First-principles data

According to transition-state theory on rev-vdW-DF2//r2SCAN+rVV10, the reaction Hf(NEtMe)4 → C12H31HfN4* + H* (by C-H scission, on the surface's metal atoms; Hf(NEtMe)4 = tetrakis(ethylmethylamido)hafnium) on W(110), with half a layer of O in threefold hollows (2×1) (1.13 nm² cell, gas at 10 Pa) (remark: this method missed its lab check on sticking probabilities; crowded by its periodic images; with estimated vibrations) has a Arrhenius activation energy of the reaction from the adsorbed state (250 °C) of 0.33 eV, a log10 of the rate constant of the reaction from the adsorbed state in s⁻¹ (250 °C) of 9.7, a log10 of the reverse rate constant in s⁻¹ (250 °C) of 5.2 and a log10 of the reaction probability per collision (250 °C) of 0.0.
At the transition-state theory on r2SCAN+rVV10 level, the reaction HfCl4 → HfCl3* + Cl* at a full inhibitor layer of (dimethylamino)trimethylsilane (bound by SiMe3(NMe2) + H* → SiC3H9* + C2H7N; 2.5 per nm²), less one molecule per cell, on OH-terminated amorphous HfO2 (6.7 OH nm⁻²) (1.19 nm² cell, gas at 10 Pa) (remark: not checked against measurements; an unconfirmed saddle; one patch of a glass that a learned potential made; with estimated vibrations) shows a Arrhenius activation energy of the reaction from the adsorbed state (250 °C) of 0.99 eV, a log10 of the prefactor of the reaction from the adsorbed state in s⁻¹ (250 °C) of 12.7, a log10 of the rate constant of the reaction from the adsorbed state in s⁻¹ (250 °C) of 3.2 and a log10 of the forward rate per site in s⁻¹, ignoring the reverse reaction (250 °C) of 3.1.
According to transition-state theory on r2SCAN+rVV10, the reaction Hf(MeCp)2Me(OMe) → C14H19HfO* + H* (by C-H scission; Hf(MeCp)2Me(OMe) = methoxo(methyl)bis(methylcyclopentadienyl)hafnium) at a full inhibitor layer of acetylacetone (enol) (bound by Hacac → C5H7O2* + ½ H2; 2.5 per nm²), less one molecule per cell, on bare Ru(0001) (1.57 nm² cell, gas at 10 Pa) (remark: not checked against measurements; with estimated vibrations) has a Arrhenius activation energy of the reaction from the adsorbed state (250 °C) of 0.81 eV, a log10 of the prefactor of the reaction from the adsorbed state in s⁻¹ (250 °C) of 10.5, a log10 of the rate constant of the reaction from the adsorbed state in s⁻¹ (250 °C) of 2.7, a log10 of the reverse rate constant in s⁻¹ (250 °C) of 7.0 and a log10 of the reaction probability per collision (250 °C) of -4.7.
At the transition-state theory on HSE06-D3(BJ)//r2SCAN+rVV10 level, the reaction C2H5O* + H2 → EtOH + H* at a full inhibitor layer of ethanol (bound by EtOH + OH* → C2H5O* + H2O; 5.4 per nm²) on OH-terminated amorphous Al2O3 (7.2 OH nm⁻²) (1.11 nm² cell, gas at 10 Pa) (remark: r2SCAN+rVV10 missed its lab check on layers' densities and losses; one patch of a glass that a learned potential made; the reference surface relaxed to a lower form; the slab has a lower form) shows a Arrhenius activation energy of the reaction from the adsorbed state (250 °C) of 1.48 eV, a log10 of the rate constant of the reaction from the adsorbed state in s⁻¹ (250 °C) of -2.9, a log10 of the reverse rate constant in s⁻¹ (250 °C) of 12.3, a Arrhenius activation energy of desorption of the gaseous product (250 °C) of 0.54 eV, a log10 of the rate constant of desorption of the gaseous product in s⁻¹ (250 °C) of 12.9 and a log10 of the reaction probability per collision (250 °C) of -17.1.